Calculated properties

## AgTi in #51
DFT-PBEsol results
average DOS within approximately ±0.2 eV of the Fermi level: 1.130 states/eV per atom
mean magnitude of the group velocity on the Fermi surface: 2.914 10⁵ m/s
spin polarisation in the vicinity of the Fermi level: -5.28 %
maximum local spin moment: 0.312 Bohr magnetons

## Ga5As2Sb3 in #160
hybrid DFT (HSE06) results
average DOS within approximately ±0.2 eV of the Fermi level: 0.014 states/eV per atom

## BaPt4Zn in F-43m
DFT (r2SCAN) results
average DOS within approximately ±0.2 eV of the Fermi level: 0.635 states/eV per atom

## AgRu2 in #155
DFT-PBEsol results
average DOS within approximately ±0.2 eV of the Fermi level: 1.450 states/eV per atom
unscreened plasma energy averaged over polarisation directions: 2.868 eV
free-carrier plasma energy in the ab plane: 2.968 eV
bare c-axis plasma frequency ω_p,c: 2.656 eV
mean ρ_0 × λ over crystal directions: 12.74 10⁻¹⁶ Ω m²
ρ_0λ within the basal plane: 12.43 10⁻¹⁶ Ω m²

## Ga7Au in #225
DFT (r2SCAN) results
average DOS within approximately ±0.2 eV of the Fermi level: 0.314 states/eV per atom

## Nb3IrRu2 in P4/mmm
hybrid DFT (HSE06) results
average DOS within approximately ±0.2 eV of the Fermi level: 0.576 states/eV per atom
Voigt–Reuss–Hill shear modulus: 88.16 GPa
isotropic Young's modulus in the Voigt–Reuss–Hill (VRH) scheme: 237.9 GPa
C11: 419.6 GPa
C12: 173.2 GPa
C13: 188.0 GPa

## Sn2Al3ZnCa3 in #189
DFT-PBEsol results
average DOS within approximately ±0.2 eV of the Fermi level: 0.363 states/eV per atom
Voigt–Reuss–Hill shear modulus: 36.68 GPa
isotropic Young's modulus in the Voigt–Reuss–Hill (VRH) scheme: 89.91 GPa
C11: 99.28 GPa
C12: 35.74 GPa
C13: 33.58 GPa

## TiSSe in P-3m1
optB88-vdW results
average DOS within approximately ±0.2 eV of the Fermi level: 0.238 states/eV per atom

## MoGeSi in #65
hybrid DFT (HSE06) results
average DOS within approximately ±0.2 eV of the Fermi level: 0.055 states/eV per atom
Voigt–Reuss–Hill shear modulus: 182.0 GPa
isotropic Young's modulus in the Voigt–Reuss–Hill (VRH) scheme: 422.6 GPa
VRH Poisson's ratio: 0.161
polycrystalline longitudinal elastic wave velocity v_l: 7.622 km/s
v_t (polycrystal): 4.844 km/s

## Hf2Ag in I4/mmm
optB88-vdW results
average DOS within approximately ±0.2 eV of the Fermi level: 0.426 states/eV per atom
mean magnitude of the group velocity on the Fermi surface: 4.616 10⁵ m/s

## Ni4ZnAl3 in P4/mmm
OFR2 results
average DOS within approximately ±0.2 eV of the Fermi level: 0.484 states/eV per atom

## Ni4YMg in #216
DFT (r2SCAN) results
average DOS within approximately ±0.2 eV of the Fermi level: 0.764 states/eV per atom

## SnTaSSe3 in #156, +1.5% shear deformation between [11-20] and [1-100]
BEEF-vdW results
average DOS within approximately ±0.2 eV of the Fermi level: 0.421 states/eV per atom
ΔE vs. the undeformed cell: 0.736 meV/atom
shear stress: 0.592 GPa

## Mo4Ta in #166
DFT-PBEsol results
average DOS within approximately ±0.2 eV of the Fermi level: 0.471 states/eV per atom

## Sr2TiGaN in P4/mmm
DFT (r2SCAN) results
average DOS within approximately ±0.2 eV of the Fermi level: 0.316 states/eV per atom
spin polarisation in the vicinity of the Fermi level: 32.43 %
maximum local spin moment: 0.765 Bohr magnetons
unscreened plasma energy averaged over polarisation directions: 2.797 eV
free-carrier plasma energy in the ab plane: 1.986 eV
bare c-axis plasma frequency ω_p,c: 3.946 eV

## PtRuMoW in #40, at the lattice parameters of NbMoRuPt
HSEsol+SOC results
average DOS within approximately ±0.2 eV of the Fermi level: 0.439 states/eV per atom